Calculated properties

amorphous SiO2 with 4.1 OH per nm², reaction C5H15N2Si* + H* → CH4 + C4H12N2Si* at a full inhibitor layer of tris(dimethylamino)(methyl)silane (bound by SiMe(NMe2)3 + H* → SiC5H15N2* + C2H7N; 1.4 per nm²), 1.45 nm² cell; transition-state theory on ωB97M-V//r2SCAN+rVV10 (remark: r2SCAN+rVV10 missed its lab check on layers' densities and losses; one patch of a glass that a learned potential made; the saddle may be that of another motion; the slab has a lower form); Arrhenius Ea of the forward reaction at 250 °C 2.74 eV; base-10 logarithm of the forward rate constant in s⁻¹ at 250 °C -12.3; log10(k_−1/s⁻¹) for the reverse step at 250 °C -18.3
amorphous HfO2 with 6.7 OH per nm², reaction CH3S* + H* → MeSH at a full inhibitor layer of methanethiol (bound by MeSH + OH* → CH3S* + H2O; 3.3 per nm²), 1.19 nm² cell; transition-state theory on optB88-vdW//r2SCAN+rVV10 (remark: r2SCAN+rVV10 missed its lab check on layers' densities and losses; an unconfirmed saddle; one patch of a glass that a learned potential made; with estimated vibrations); Arrhenius Ea of the forward reaction at 250 °C 0.76 eV; base-10 logarithm of the forward rate constant in s⁻¹ at 250 °C 6.1; log10(k_−1/s⁻¹) for the reverse step at 250 °C 12.3
amorphous Al2O3 with 7.2 OH/nm², reaction triazole* → triazole at a full inhibitor layer of 1,2,4-triazole (bound by triazole + OH* → C2H2N3* + H2O; 2.7 per nm²), 1.11 nm² cell; transition-state theory on rev-vdW-DF2//r2SCAN+rVV10 (remark: r2SCAN+rVV10 missed its lab check on layers' densities and losses; one patch of a glass that a learned potential made; the saddle may be that of another motion; the slab has a lower form); Arrhenius Ea of the forward reaction at 250 °C 0.90 eV; base-10 logarithm of the forward rate constant in s⁻¹ at 250 °C 5.0; log10(k_−1/s⁻¹) for the reverse step at 250 °C 11.4